- ScV3Ru4 [P4/mmm]: OFR2 density of states within about 0.2 eV of the Fermi energy 1.121 states/eV per atom
- ordered Na0.5Li0.5SnBr3 [R3]: HISS+SOC (remark: without LO-TO splitting) highest Γ-point phonon frequency 219 cm⁻¹